Computed values

Task: estimate the r²SCAN result for Rb2(N3)I (space group P4/mbm).
Answer: r2SCAN-calculated gap in the absence of spin-orbit effects 4.78 eV

Q: What does r²SCAN give for AgAuCl4 (space group C2/c)?
A: The r2SCAN-calculated gap in the absence of spin-orbit effects is 0.72 eV.

Q: What does r²SCAN give for C7H7Cl2N (space group P21/c, #14)?
A: The r2SCAN-calculated gap in the absence of spin-orbit effects is 4.04 eV.

Q: What does r²SCAN give for AgNb(AsO4)2 (space group P-3m1)?
A: The r2SCAN-calculated gap in the absence of spin-orbit effects is 2.75 eV.

Q: What does r²SCAN give for Cu2MgI4 (space group P-42m)?
A: The r2SCAN-calculated gap in the absence of spin-orbit effects is 2.47 eV.

Q: What does r²SCAN give for NaTlCa2Br6 (space group R3, #146)?
A: The r2SCAN-calculated gap in the absence of spin-orbit effects is 4.31 eV.

Task: estimate the r²SCAN result for K2VS3 (space group P-1, #2).
Answer: r2SCAN-calculated gap in the absence of spin-orbit effects 0.91 eV

Q: What does r²SCAN give for ThZr2F12 (space group C2/m)?
A: The r2SCAN-calculated gap in the absence of spin-orbit effects is 6.46 eV.

Q: What does r²SCAN give for C10H6N4O5Zn (space group P-1)?
A: The r2SCAN-calculated gap in the absence of spin-orbit effects is 1.89 eV.

Task: estimate the r²SCAN result for YHSe (space group P-6m2, #187).
Answer: r2SCAN-calculated gap in the absence of spin-orbit effects 2.07 eV

Task: estimate the r²SCAN result for CaPa2S6 (space group P-31m, #162).
Answer: r2SCAN-calculated gap in the absence of spin-orbit effects 2.00 eV

Q: What does r²SCAN give for NaGaOSe (space group Pmc21)?
A: The r2SCAN-calculated gap in the absence of spin-orbit effects is 2.77 eV.

Q: What does r²SCAN give for KNa2LaBr6 (space group R3, #146)?
A: The r2SCAN-calculated gap in the absence of spin-orbit effects is 4.45 eV.

Q: What does r²SCAN give for Ge2Ta2O8(SO4) (space group Cc)?
A: The r2SCAN-calculated gap in the absence of spin-orbit effects is 4.69 eV.

Q: What does r²SCAN give for Ra2CdWO6 (space group Fm-3m, #225)?
A: The r2SCAN-calculated gap in the absence of spin-orbit effects is 3.57 eV.

Task: estimate the r²SCAN result for RbBeInCl4 (space group P21/m).
Answer: r2SCAN-calculated gap in the absence of spin-orbit effects 4.20 eV